Computed values

tetragonal Ta$_2$WBe$_2$ in P4/mbm; DFT-r2SCAN; L* (CIELAB colour): 74; a* (CIELAB colour): 4; CIELAB b*: -1; CIELAB chroma: 4
La6PdZn5 in Cmmm; DFT-r2SCAN; L* (CIELAB colour): 82; a* (CIELAB colour): -3; CIELAB b*: 1; CIELAB chroma: 3
MnNiZn2 in I4/mmm; DFT-r2SCAN; L* (CIELAB colour): 77; a* (CIELAB colour): 0.00; CIELAB b*: 0.00; CIELAB chroma: 0.00
hexagonal SrRh$_3$Ge$_2$ in P6/mmm; DFT-r2SCAN; L* (CIELAB colour): 83; a* (CIELAB colour): -2; CIELAB b*: 13; CIELAB chroma: 13
monoclinic La$_6$BiSe$_5$ in C2/m; r2SCAN+rVV10; L* (CIELAB colour): 53; a* (CIELAB colour): -13; CIELAB b*: -5; CIELAB chroma: 14
SrMgRhGe2 in I-4m2; DFT-r2SCAN; L* (CIELAB colour): 70; a* (CIELAB colour): -3; CIELAB b*: -8; CIELAB chroma: 8
hexagonal Er$_5$Tl$_3$ in P6$_3$/mcm; DFT-r2SCAN; L* (CIELAB colour): 78; a* (CIELAB colour): -4; CIELAB b*: 9; CIELAB chroma: 10
orthorhombic Pt$_6$Cu$_5$Si in Immm; DFT-r2SCAN; L* (CIELAB colour): 81; a* (CIELAB colour): 1; CIELAB b*: 1; CIELAB chroma: 2
orthorhombic Ca$_2$Ag$_3$Zn$_4$ in Fmmm; DFT-r2SCAN; L* (CIELAB colour): 91; a* (CIELAB colour): 0.00; CIELAB b*: 3; CIELAB chroma: 3
tetragonal La$_2$Ni$_3$GaSi$_4$ in P$\bar{4}$m2; DFT-r2SCAN; L* (CIELAB colour): 74; a* (CIELAB colour): 2; CIELAB b*: 0.00; CIELAB chroma: 2
tetragonal Mn$_2$FeAuN in P4/mmm; DFT-r2SCAN; L* (CIELAB colour): 74; a* (CIELAB colour): -1; CIELAB b*: 6; CIELAB chroma: 6
monoclinic Ca$_3$LaY$_2$Te$_6$ in C2/m; r2SCAN+rVV10; L* (CIELAB colour): 44; a* (CIELAB colour): 2; CIELAB b*: -15; CIELAB chroma: 15